We ran rVV10 on triclinic C16H8F4I2N2O2 (#2) and found that its mean electron mass is 1.58 electron masses.

When tetragonal LiBaTeF (#129) is calculated with HSE06, the volume is 25 Å³ per atom.